With RPBE, we obtain for NiAs-type MnSb a D(E) averaged from about 0.2 eV below to about 0.2 eV above EF of 0.581 states/eV per atom, a near-EF spin polarization of -3.25 % and a largest single-site spin moment (m_max) of 3.167 μB. In the lab, MnSb (P63/mmc) shows an ordered moment of 3.3 μB (powder, for Mn, 293 K, form factor extrapolated to H = 0, neutron diffraction).
Calculations on Ga3PBiSb [P3m1, No. 156] with DFT-PBEsol yield a D(E) averaged from about 0.2 eV below to about 0.2 eV above EF of 0.098 states/eV per atom.
Calculations on VZr2N3 [I4/mmm, No. 139] with DFT-PBE yield a D(E) averaged from about 0.2 eV below to about 0.2 eV above EF of 0.511 states/eV per atom, a near-EF spin polarization of 32.91 %, a largest single-site spin moment (m_max) of 1.474 μB, a free-carrier plasma energy averaged over all directions of 5.631 eV, a ħω_p,ab of 6.470 eV and an unscreened plasma frequency along c of 3.378 eV.
Calculations on Ru5Ni3Ag2 [Cmmm, No. 65] (same cell size and shape as Ru5Pt3Ag2) with DFT-PBE yield a D(E) averaged from about 0.2 eV below to about 0.2 eV above EF of 1.588 states/eV per atom.
Calculations on ordered RuGe0.2Si0.8 [R-3m, No. 166] (under +2.4% shear between [1-100] and [11-20]) with DFT-r2SCAN yield a D(E) averaged from about 0.2 eV below to about 0.2 eV above EF of 0.138 states/eV per atom, a strain-induced change in total energy of 2.466 meV per atom and a σ_shear of 2.653 GPa.
Calculations on Zr4C3N [R-3m, No. 166] with WC yield a D(E) averaged from about 0.2 eV below to about 0.2 eV above EF of 0.168 states/eV per atom.
Calculations on MnFe2Pd3 [P4/mmm, No. 123] (under +3% shear between [001] and [100]) with DFT (LDA) yield a D(E) averaged from about 0.2 eV below to about 0.2 eV above EF of 0.733 states/eV per atom, a near-EF spin polarization of -54.94 %, a largest single-site spin moment (m_max) of 3.463 μB, a strain-induced change in total energy of 4.030 meV per atom and a σ_shear of 3.332 GPa.
With DFT-PBE, we obtain for ordered Sn0.1Ge0.7Si0.2 [R3m, No. 160] (ε_biax = +1.5% in the (0001) plane) (remark: doubtful) a D(E) averaged from about 0.2 eV below to about 0.2 eV above EF of 0.037 states/eV per atom.
With DFT-PBE, we obtain for La2RuCuSb4 [P-4m2, No. 115] a D(E) averaged from about 0.2 eV below to about 0.2 eV above EF of 0.735 states/eV per atom, a near-EF spin polarization of 1.37 % and a largest single-site spin moment (m_max) of 0.222 μB.
Calculations on V3Mn3Sn2 [Amm2, No. 38] ((001) in-plane biaxial strain of +1.6%, no out-of-plane cell relaxation) with DFT (LDA) (remark: doubtful) yield a D(E) averaged from about 0.2 eV below to about 0.2 eV above EF of 0.938 states/eV per atom, a near-EF spin polarization of 23.35 % and a largest single-site spin moment (m_max) of 1.993 μB.
With rVV10, we obtain for Zr2Ti2CN3 [R3m, No. 160] a D(E) averaged from about 0.2 eV below to about 0.2 eV above EF of 0.361 states/eV per atom.
With WC, we obtain for TaP [P-6m2, No. 187] (same cell size and shape as MoP) a D(E) averaged from about 0.2 eV below to about 0.2 eV above EF of 0.153 states/eV per atom and an average Fermi velocity of 4.699 10⁵ m/s.
Calculations on γ-CuTi-type TiAg with DFT (LDA) (remark: doubtful) yield a D(E) averaged from about 0.2 eV below to about 0.2 eV above EF of 0.514 states/eV per atom and an average Fermi velocity of 3.502 10⁵ m/s.
With DFT-PBE, we obtain for IrCuAl2 [Cmme] (+1.2% biaxial strain in the (010) plane) a D(E) averaged from about 0.2 eV below to about 0.2 eV above EF of 0.086 states/eV per atom.
With DFT-PBE, we obtain for Ag5CuSn2 [Pmm2, No. 25] (ε_biax = -2% in the (100) plane) (remark: doubtful) a D(E) averaged from about 0.2 eV below to about 0.2 eV above EF of 0.242 states/eV per atom.
Calculations on Ti2ZrMoGe4 [C2/m] with DFT-PBEsol yield a D(E) averaged from about 0.2 eV below to about 0.2 eV above EF of 0.546 states/eV per atom.